formula; system; theory; remark; segregation energy at the preferred site with respect to the substitutional position in bulk Mo (negative = exothermic) [eV]
As at the bcc Mo Σ19 (116)[1-10] symmetric tilt boundary; one solute atom per 0.61 nm²; PBEsol; the same calculation in r2SCAN missed its lab check; -1.72